Simulation summary

PBEsol on HSE06 geometries run on monoclinic HfO2 (P21/c), La on Hf's site next to W on Hf's site, charge +2, spin 1/2, about C1 symmetry, nucleus: Hf with 7 O at 2.01 to 2.24 Å, 2.22 Å from the atom with the most spin (remark: the isotropic part lacks core polarization) finished: isotropic hyperfine coupling constant of ¹⁷⁷Hf = -7.65 MHz, axial part (A∥ − A_iso)/2 of the ¹⁷⁷Hf hyperfine tensor = -0.33 MHz